tetragonal Fe₂C (diiron carbide) (space group P4₂/mnm, No. 136) | PBE | cell volume per atom: 10 A^3/atom